First-principles data

## O diffusion along the coincidence interface of Rh(111) with N-terminated WC-type TaN(0001), matched at 16:13 surface cells, rotated by 13.9°, TaN strained by 1.5% and 1.5%
RPBE results
remark: the same calculation in r2SCAN missed its lab check; an idealized interface
migration activation energy Em of the O interstitial along [-101]: 1.23 eV
migration activation energy Em of the O interstitial along [1-21]: 1.23 eV

## O diffusion along the coincidence interface of Cu(111) with O-terminated α-quartz SiO2(0001), domain-matched at 4:1 surface unit cells, 0° twist, SiO2 carrying strains of 2.8% and 2.8%
RPBE results
remark: the same calculation in r2SCAN missed its lab check; an idealized interface; may depend on the cell's width
migration activation energy Em of the O interstitial along [1-21]: 0.89 eV